First-principles data

RuPdGa2 (Fm-3m), (110) surface, 6.4 Å film | BEEF-vdW (remark: doubtful: it includes the strain energy of another functional's geometry) | surface energy per unit area 1.12 J m⁻²